Pt₈CuAg₃ (space group P4̄m2, no. 115); r2SCAN meta-GGA (remark: doubtful); D(E) averaged from about 0.4 eV below to about 0.4 eV above E_F 0.349 states/eV per atom
RuO₂ (space group C2/m, no. 12), (100) face, t_film = 6.9 Å; vdW-DF-cx (remark: doubtful: it includes the strain energy of another functional's geometry); γ_surf 1.43 J/m^2
LiTl₂TiCl₆ (space group P3̄m1, no. 164), (101̄0) face, t_film = 5.9 Å; DFT (PBEsol); vacuum work function 4.02 eV
Cs₃VO₂S₂ (space group Imm2, no. 44), (100) face, t_film = 16.3 Å; HISS; electron affinity χ 1.30 eV
Ag₆ZnGa (space group P4/mmm, no. 123), neutral native zinc interstitial (Znᵢ), relative to the pure elements, supercell of 32 atoms; PET-MAD-S 1.6 (machine-learned potential); formation energy 1.45 eV
B20 PtAl (space group P2₁3, no. 198), (001) face, t_film = 4.9 Å; DFT (PBEsol); vacuum work function 4.78 eV
RaGa₂SiSe₆ (space group P1, no. 1), neutral selenium vacancy (V_Se) (site 5 of 6), relative to the pure elements, supercell of 30 atoms; r2SCAN+SOC (remark: doubtful: it includes the strain energy of another functional's geometry); formation energy 2.15 eV
α-Pt₂Si, gallium dopant on a platinum site (Ga_Pt), 12.5% Ga-doped; DFT (PBEsol); D(E) averaged from about 0.4 eV below to about 0.4 eV above E_F 0.374 states/eV per atom